DFT results

r2SCAN gives SrMg2WN4 in Pmn21 a vibrational contribution to the free energy at 50 K of 71 meV/atom, a vibrational contribution to the free energy at 100 K of 69 meV/atom, a vibrational contribution to the free energy at 200 K of 60 meV/atom, a vibrational contribution to the free energy at 298 K of 44 meV/atom, a vibrational contribution to the free energy at 600 K of -40 meV/atom and a vibrational contribution to the free energy at 1000 K of -207 meV/atom. r2SCAN+rVV10 gives C12H10MnN4O10 in C2/c a vibrational contribution to the free energy at 50 K of 176 meV/atom, a vibrational contribution to the free energy at 100 K of 174 meV/atom, a vibrational contribution to the free energy at 200 K of 169 meV/atom, a vibrational contribution to the free energy at 298 K of 159 meV/atom, a vibrational contribution to the free energy at 600 K of 108 meV/atom and a vibrational contribution to the free energy at 1000 K of 0.0 meV/atom. r2SCAN predicts that sodium antimonite in C2/c has a vibrational contribution to the free energy at 50 K of 50 meV/atom, a vibrational contribution to the free energy at 100 K of 46 meV/atom, a vibrational contribution to the free energy at 200 K of 30 meV/atom, a vibrational contribution to the free energy at 298 K of 5 meV/atom, a vibrational contribution to the free energy at 600 K of -109 meV/atom and a vibrational contribution to the free energy at 1000 K of -319 meV/atom. r2SCAN gives HgZnS2 in I-42d a vibrational contribution to the free energy at 50 K of 32 meV/atom, a vibrational contribution to the free energy at 100 K of 26 meV/atom, a vibrational contribution to the free energy at 200 K of 3 meV/atom, a vibrational contribution to the free energy at 298 K of -29 meV/atom, a vibrational contribution to the free energy at 600 K of -173 meV/atom and a vibrational contribution to the free energy at 1000 K of -422 meV/atom. r2SCAN predicts that La5Sn3Br in P63/mcm has a vibrational contribution to the free energy at 50 K of 16 meV/atom, a vibrational contribution to the free energy at 100 K of 8 meV/atom, a vibrational contribution to the free energy at 200 K of -23 meV/atom, a vibrational contribution to the free energy at 298 K of -66 meV/atom, a vibrational contribution to the free energy at 600 K of -243 meV/atom and a vibrational contribution to the free energy at 1000 K of -537 meV/atom. r2SCAN gives La3FeAlS7 in P63 a vibrational contribution to the free energy at 50 K of 36 meV/atom, a vibrational contribution to the free energy at 100 K of 33 meV/atom, a vibrational contribution to the free energy at 200 K of 15 meV/atom, a vibrational contribution to the free energy at 298 K of -12 meV/atom, a vibrational contribution to the free energy at 600 K of -139 meV/atom and a vibrational contribution to the free energy at 1000 K of -366 meV/atom. r2SCAN predicts that Eu(OH)I in C2/m has a vibrational contribution to the free energy at 50 K of 95 meV/atom, a vibrational contribution to the free energy at 100 K of 89 meV/atom, a vibrational contribution to the free energy at 200 K of 69 meV/atom, a vibrational contribution to the free energy at 298 K of 39 meV/atom, a vibrational contribution to the free energy at 600 K of -88 meV/atom and a vibrational contribution to the free energy at 1000 K of -310 meV/atom. r2SCAN gives slaked lime in P21/c a vibrational contribution to the free energy at 50 K of 157 meV/atom, a vibrational contribution to the free energy at 100 K of 156 meV/atom, a vibrational contribution to the free energy at 200 K of 150 meV/atom, a vibrational contribution to the free energy at 298 K of 137 meV/atom, a vibrational contribution to the free energy at 600 K of 69 meV/atom and a vibrational contribution to the free energy at 1000 K of -67 meV/atom. r2SCAN+U gives goethite (ferric oxyhydroxide) in Pnma a vibrational contribution to the free energy at 50 K of 130 meV/atom, a vibrational contribution to the free energy at 100 K of 129 meV/atom, a vibrational contribution to the free energy at 200 K of 124 meV/atom, a vibrational contribution to the free energy at 298 K of 113 meV/atom, a vibrational contribution to the free energy at 600 K of 50 meV/atom and a vibrational contribution to the free energy at 1000 K of -82 meV/atom. r2SCAN+rVV10 gives CsAl(NH2)4 in P4/n a vibrational contribution to the free energy at 50 K of 205 meV/atom, a vibrational contribution to the free energy at 100 K of 203 meV/atom, a vibrational contribution to the free energy at 200 K of 194 meV/atom, a vibrational contribution to the free energy at 298 K of 181 meV/atom, a vibrational contribution to the free energy at 600 K of 116 meV/atom and a vibrational contribution to the free energy at 1000 K of -11 meV/atom. r2SCAN gives CaAl2P2 in P63/mmc a vibrational contribution to the free energy at 50 K of 47 meV/atom, a vibrational contribution to the free energy at 100 K of 46 meV/atom, a vibrational contribution to the free energy at 200 K of 35 meV/atom, a vibrational contribution to the free energy at 298 K of 14 meV/atom, a vibrational contribution to the free energy at 600 K of -88 meV/atom and a vibrational contribution to the free energy at 1000 K of -282 meV/atom. r2SCAN+U predicts that Rb2CrF5 in Pnma has a vibrational contribution to the free energy at 50 K of 44 meV/atom, a vibrational contribution to the free energy at 100 K of 40 meV/atom, a vibrational contribution to the free energy at 200 K of 23 meV/atom, a vibrational contribution to the free energy at 298 K of -3 meV/atom, a vibrational contribution to the free energy at 600 K of -124 meV/atom and a vibrational contribution to the free energy at 1000 K of -342 meV/atom. r2SCAN gives cesium dihydrogen phosphite in P21/c a vibrational contribution to the free energy at 50 K of 132 meV/atom, a vibrational contribution to the free energy at 100 K of 128 meV/atom, a vibrational contribution to the free energy at 200 K of 114 meV/atom, a vibrational contribution to the free energy at 298 K of 94 meV/atom, a vibrational contribution to the free energy at 600 K of 4 meV/atom and a vibrational contribution to the free energy at 1000 K of -160 meV/atom. r2SCAN+rVV10 gives BaMnBiF in P4/nmm a vibrational contribution to the free energy at 50 K of 24 meV/atom, a vibrational contribution to the free energy at 100 K of 18 meV/atom, a vibrational contribution to the free energy at 200 K of -7 meV/atom, a vibrational contribution to the free energy at 298 K of -43 meV/atom, a vibrational contribution to the free energy at 600 K of -197 meV/atom and a vibrational contribution to the free energy at 1000 K of -461 meV/atom. r2SCAN predicts that C15 NbCr2 has a vibrational contribution to the free energy at 50 K of 40 meV/atom, a vibrational contribution to the free energy at 100 K of 38 meV/atom, a vibrational contribution to the free energy at 200 K of 25 meV/atom, a vibrational contribution to the free energy at 298 K of 1 meV/atom, a vibrational contribution to the free energy at 600 K of -111 meV/atom and a vibrational contribution to the free energy at 1000 K of -319 meV/atom. r2SCAN gives beta-lead(II) fluoride a vibrational contribution to the free energy at 50 K of 27 meV/atom, a vibrational contribution to the free energy at 100 K of 22 meV/atom, a vibrational contribution to the free energy at 200 K of -1 meV/atom, a vibrational contribution to the free energy at 298 K of -35 meV/atom, a vibrational contribution to the free energy at 600 K of -182 meV/atom and a vibrational contribution to the free energy at 1000 K of -436 meV/atom.